DFT results

r2SCAN+rVV10 gives Tl6I5Br (space group C2/m) a volume of 40.9 Å^3/atom.
r2SCAN+rVV10 predicts that Tl2Cr3Te6 (space group C2/m) has a volume of 29.4 Å^3/atom.
r2SCAN+rVV10 gives Rb4Ce3PuS8 (space group R-3m) a volume of 29.3 Å^3/atom.
r2SCAN+rVV10 gives CsLiZrCl6 (space group P-31c) a volume of 31.5 Å^3/atom.
r2SCAN gives Au2Zn2In (space group I4/mmm) a volume of 18.4 Å^3/atom.
r2SCAN+U predicts that BaW6O18 (space group C2/m) has a volume of 13.5 Å^3/atom.
r2SCAN predicts that Ca2Ir2Zn3 (space group C2/m) has a volume of 19.3 Å^3/atom.
r2SCAN+rVV10 predicts that Rb3K3MgCl8 (space group R-3m) has a volume of 33.0 Å^3/atom.
r2SCAN+rVV10 predicts that ScTi4Te8 (space group R-3m) has a volume of 27.3 Å^3/atom.
r2SCAN predicts that La2Pt6P (space group C2/m) has a volume of 18.7 Å^3/atom.
r2SCAN predicts that K2SiH2F4 (space group C2/m) has a volume of 13.1 Å^3/atom.
r2SCAN gives MgHfNiIr (space group F-43m) a volume of 15.5 Å^3/atom.